Compound; Symmetry; System; Functional; Result
AlInZn3O6; R3m; neutral native O interstitial, periodic cell with 33 atoms; PBE+D3(BJ); "calculated widest gap near the Fermi level 1.077 eV; calculated gap between filled and empty levels 1.077 eV"
Zr2Si; I4/mcm; (100) facet, d_slab = 9.8 Å; DFT-PBEsol; "mean distance to the nearest neighbour 2.710 Å; distance between the film's outermost nuclei 8.328 Å; shortest distance between two atoms 2.631 Å"